Simulation summary

r²SCAN+rVV10 gives Mg/Mo co-doped rocksalt GaN with 25% Mg and 8.33% Mo on the cation sites (stress-free, Ga$_{32}$Mg$_{12}$Mo$_4$N$_{48}$ SQS supercell, one configuration) an effective number of nearest neighbors of Ga of 5.7, a mean bond length around Ga of 2.102 Å, an effective number of nearest neighbors of Mg of 5.9, a mean bond length around Mg of 2.185 Å, an effective number of nearest neighbors of Mo of 4.5 and a mean bond length around Mo of 1.957 Å.
r²SCAN+rVV10+SOC predicts that substitutional Ta on the Hf site in freestanding 1T-HfS$_2$ monolayer (remark: depends on the cell's size; such values missed their lab check) has an acceptor ionization energy (0/-1) of 1.58 eV, a (0/-1) acceptor level below the conduction band of -0.01 eV and a (0/-1) transition level referenced to vacuum of -5.06 eV.
RPBE//rev-vdW-DF2 gives MoCp(CO)2(NO) adsorbed on Mo(110) precovered with 6.8 O per nm² (1.75 nm² cell) (remark: the same calculation in rev-vdW-DF2 missed its lab check on clean surfaces; an adsorbed state may be short-lived) an adsorbate binding energy (negative = attractive) of -2.65 eV.
r²SCAN molecular dynamics predicts that one impact of a neutral 5 eV H atom on a-Si$_3$N$_4$ with F and NH after structural rearrangement (perpendicular incidence, path 1.77 Å from H lying 0.7 Å above the top and 1.30 Å from N lying at the top itself, slab temperature 0 K, depths referenced to the highest host atom, positive downward) (remark: one trajectory, not a mean; a learned potential made the glass) has a kinetic energy (KE) of the bombarding particle after 0.3 fs of 5.02 eV, a kinetic energy (KE) of the bombarding particle after 2.3 fs of 5.01 eV, a kinetic energy (KE) of the bombarding particle after 4.4 fs of 4.94 eV, a kinetic energy (KE) of the bombarding particle after 6.4 fs of 4.54 eV, a kinetic energy (KE) of the bombarding particle after 8.7 fs of 3.55 eV and a kinetic energy (KE) of the bombarding particle after 11.4 fs of 1.83 eV.
PBEsol ΔSCF on r²SCAN geometries gives an In-on-Ga substitution adjacent to a Zn-on-Ga substitution (InGa–ZnGa) in GaN (gallium mononitride) (charge -1, atom: Zn with 4 N at 2.00 to 2.02 Å, part of the defect) (remark: such values missed their lab check, which had only other elements) a Zn 2p core-level binding energy shift relative to substitutional Zn on the Ga site in charge state -1 of 0.00 eV.
ωB97X-D3(BJ) predicts that gas-phase ligand exchange between Sn(C$_2$H$_5$)(CH$_3$)$_3$ and Zn(C$_2$H$_5$)$_2$ to form Sn(C$_2$H$_5$)$_2$(CH$_3$)$_2$ and Zn(C$_2$H$_5$)(CH$_3$) has a length of the newly formed Sn–C bond in the first product of 2.14 Å, a MBO(Sn–C) for the new bond in the first product of 0.97, a Hirshfeld partial charge on the Sn atom of the first product of 0.50 e, a newly formed Zn–C bond distance in product 2 of 1.94 Å, a Zn–C Mayer bond order in the second product (new bond) of 1.01 and a Zn Hirshfeld charge (product 2) of 0.48 e.
r²SCAN gives a near-interface V_As in a pseudomorphic In$_{0.5}$Ga$_{0.5}$P/GaAs(001) heterostructure (7.7 Å deep in GaAs, measured from interface 1, 4-fold coordinated by Ga) (remark: one site in one model; a metastable level in HSE06; the defect moves or rebonds away from this site; not converged with the cell's size; the same calculation in HSE06 missed its lab check) a (-1/-2) charge transition level above the VBM of GaAs of 0.75 eV and a (-2/-3) charge transition level above the VBM of GaAs of 0.51 eV.
transition-state theory on r²SCAN+rVV10 gives the reaction Pt(MeCp)Me3 → C9H15Pt* + H* (dissociative adsorption) on bare Pt(111) (1.07 nm² cell) (remark: this method missed its lab check on barriers; a more strongly bound state lies off this path; its electronic state is in doubt) a log₁₀ of the first-order rate constant for reaction from the adsorbed state, in s⁻¹, at 100 °C of 4.6, a log₁₀ of the first-order rate constant for reaction from the adsorbed state, in s⁻¹, at 200 °C of 6.3, a log₁₀ of the first-order rate constant for reaction from the adsorbed state, in s⁻¹, at 300 °C of 7.4 and a log₁₀ of the first-order rate constant for reaction from the adsorbed state, in s⁻¹, at 400 °C of 8.2.
PBEsol on HSE06 geometries predicts that a substitutional Ru dopant (RuC) in diamond (carbon) (charge +1, spin 1/2, about D2d symmetry, nucleus: C with 4 C at 1.52 to 1.56 Å, 2.57 Å from the atom with the most spin, mean of 4 alike) (remark: another electronic state than HSE06's; not a gapped ground state in this method) has a ¹³C Fermi contact term a of 14.4 MHz, an axial component b of the carbon-13 hyperfine tensor (A∥ = a + 2b) of 1.72 MHz and a ∫(ρ↑ − ρ↓) dV over the atom's Voronoi cell of 0.015 electrons.
r²SCAN predicts that C on O's site in bixbyite In2O3 (space group Ia-3) (net spin 0 μB at charge +6 and 1 μB at charge +5) (remark: it has rearranged away from the named sites; one charge is never the lowest (negative U); an unsure charge correction; such energies were too low in their lab check) has a vertical optical ionization energy, electron to the conduction band, initial charge state +5 of 1.55 eV.
r²SCAN predicts that Ir on Ga's site in Ga7AlAs8 (space group F-43m) (an ordered alloy, on the 4a site with 4 As neighbours at a mean 2.46 Å) has a d$_{min}$(Ir–As), q = +2 of 2.38 Å, a displacement of Ir from the lattice site in charge state +2 of 0.05 Å, a d$_{min}$(Ir–As), q = +1 of 2.39 Å, a displacement of Ir from the lattice site in charge state +1 of 0.01 Å, a d$_{min}$(Ir–As), q = 0 of 2.38 Å and a displacement of Ir from the lattice site in charge state 0 of 0.14 Å.
r²SCAN predicts that diffusion of interstitial F in MoSi$_2$ (moly disilicide) (space group I4/mmm) ((001) in-plane diffusion, highest-lying saddle configuration, fluorine neighboured by 2 Si and 1 Mo) has a QTAIM atomic charge q(F) of -1.04 e and a Bader atomic volume of fluorine of 8.0 Å³.
r²SCAN predicts that Nb migration by the interstitial mechanism in VN (space group P-6m2) has a Q$_{Bader}$(Nb), lowest-energy state of 1.80 e, a magnetic moment of Nb in the lowest-energy state of 0 μB, a ΔV$_{rel}$ (ground state) of 24.5 Å³, a shortest Nb-N distance in the lowest-energy state of 2.09 Å and a shortest Nb-V distance in the lowest-energy state of 2.67 Å.
PBE0-D3(BJ)//ωB97X-D3(BJ) predicts that the gas-phase protolysis Ti(N(CH3)2)3Cp + HCOOH → Ti(N(CH3)2)3(HCOO) + CpH (remark: the same calculation in ωB97M-V missed its lab check on transition metals' reaction enthalpies) has a 298 K reaction enthalpy of -22.9 kJ mol⁻¹.
optB88-vdW//rev-vdW-DF2 predicts that the elementary step cyclo[CCCCHCHCH]* → cyclo[CCCCCHCH]* + H* on the Si/Ti-terminated Ti$_5$Si$_3$(0001) surface (remark: the same calculation in rev-vdW-DF2 missed its lab check; the program warned about an electronic state) has a barrier height from the adsorbed reactant to the transition state of 2.41 eV.
GGA-PBEsol predicts that S on O's site next to a vacancy of O in rhombohedral LaAlO3 (space group R-3c) (in the lowest form on its migration path) (remark: rough, as the host's stress is far from linear; a rival form or path lies close; not checked against measurements) has a relaxation volume in charge state +2 with the Fermi level at the valence band maximum of 16.1 Å³ and a relaxation volume at charge +2, Fermi level at the bottom of the conduction band of 13.8 Å³.